When a C atom (in C9H17N2Zr; bonded to 3 H and N; one of 4 alike) of the adsorbed product of the step O-H* + ZrCp(NMe2)3 → O-Zr(C5H5)(NMe2)2* + HNMe2 on hydroxylated monoclinic HfO2(-111) slab carrying 2.3 terminal OH groups, 2.3 bridging OH groups and 2.3 H2O molecules per square nanometer of surface (coverage 0.76 per nm²) is calculated with PBEsol ΔSCF on r2SCAN+rVV10 geometries (remark: not checked against measurements; the product may have lower forms), the core-level C 1s binding-energy shift (relative to C bonded to 3 H and N in gaseous ZrCp(NMe2)3) is -0.80 eV.